Calculated properties

With optB88-vdW//rev-vdW-DF2, we obtain for the reaction Co(CH2CHCH2)(CO)3* + H* → Co(CO)3* + CH3CHCH2* on Si-terminated CoSi2(111) precovered with 8.1 H per nm² (1.49 nm² cell) (remark: the same calculation in rev-vdW-DF2 missed its lab check on clean surfaces' barriers; the layer has a lower arrangement that the search missed; the barrier may be far too high, as the path may not begin at the reactant's lowest pose; only an estimate, as no saddle converged) an activation energy relative to the separately adsorbed reactants of 2.06 eV. With r2SCAN molecular dynamics, we obtain for one impact of a neutral 50 eV Ar atom on hydroxylated m-HfO2(-111) (2.3 terminal + 2.3 bridging OH nm⁻²) after 3.1 nm⁻² OH → Cl exchanges (θi = 0°, aimed at a spot 0.1 Å from the highest-lying Hf atom, trajectory line 1.87 Å from O lying at the top and 0.10 Å from Hf lying 1.0 Å below the top, T = 0 K, depth counted down from the host's highest atom, negative above it) (remark: the pseudopotentials make the closest collision's repulsion too high; the total energy wasn't well conserved; one trajectory, not a mean) a substrate kinetic energy Ek at 24.6 fs of 8.35 eV, a substrate kinetic energy Ek at 33.2 fs of 25.74 eV, a substrate kinetic energy Ek at 39.6 fs of 23.72 eV, a substrate kinetic energy Ek at 45.9 fs of 22.23 eV, a substrate kinetic energy Ek at 52.3 fs of 20.77 eV and a substrate kinetic energy Ek at 92.9 fs of 10.43 eV. With HSE06 ΔSCF, we obtain for a Hf atom (bonded to 6 O at 1.94 to 2.70 Å; 2.3 Å from the defect's centre; 1.4 Å into the amorphous HfO2 from the SiO2/HfO2 interface nearest the channel's upper face) at an O vacancy (charge +2; 0.6 Å into the amorphous SiO2 from the SiO2/HfO2 interface nearest the channel's upper face) in a stack of HfO2/SiO2 on Si(110) (remark: atoms' shifts narrowly missed their lab check; one small model of the interface; includes a wider rearrangement of the stack; without the defect, a final state kept from drawing electrons into an empty level; a final state kept from drawing electrons into an empty level; the frozen core made Hf's shifts 21% too large in test molecules) a Hf 4f core-level shift relative to the same atom in the defect-free structure of 0.69 eV. With HSE06 on r2SCAN geometries, we obtain for a Zn atom (bonded to 4 O; 3.30 Å from the defect) at an O vacancy with one H 2.9 Å away (charge -1; as H on metal; the missing O was bonded to 2 In, 1 Ga and 1 Zn; the metals nearest to the vacant site are Ga at 1.6 Å, In at 1.9 Å, Zn at 2.3 Å, In at 2.3 Å and Zn at 3.0 Å) in amorphous In-Ga-Zn-O (In:Ga:Zn = 2:1:1) (remark: such values missed their lab check; a learned potential made the glass; it may ionize in a larger cell; metals trap two of the electrons, and in HSE06 such forms are almost never as stable as charge +1) an electric quadrupole interaction constant C_Q(⁶⁷Zn) of 20.0 MHz.